Simulation summary

Within HSE06, ZrWCoSi2 [I-4m2] (remark: doubtful: it includes the strain energy of another functional's geometry) is found to have a ΔE_f of -0.39 eV atom⁻¹.